r2SCAN+U run on Cr2V3F12 [P2] finished: largest site-resolved magnetic moment = 2.39 Bohr magnetons, magnetisation μ0M = 0.00 T, energy gain of the FM state over the most stable alternative spin configuration = -51 meV per magnetic atom
r2SCAN+U run on CdMnV₂O₆ [#38] finished: atomic volume = 15.5 Å^3/atom